Simulation summary

ZrNiPdAl in P-3m1 was studied in r2SCAN meta-GGA (remark: metallic, and in good metals electrons carry most of the heat), where its bulk over shear modulus equals 2.82, its longitudinal sound speed equals 5.59 km/s, its transverse sound speed equals 2.75 km/s, its mean sound speed equals 3.08 km/s, its Debye temperature equals 366 K and its minimum lattice thermal conductivity equals 0.98 W/(m K). Within r2SCAN meta-GGA, Fe11Ge5 in P4/mmm (remark: metallic, and in good metals electrons carry most of the heat) is found to have a bulk over shear modulus of 3.75, a longitudinal sound speed of 5.05 km/s, a transverse sound speed of 2.24 km/s, a mean sound speed of 2.53 km/s, a Debye temperature of 324 K and a minimum lattice thermal conductivity of 0.98 W/(m K).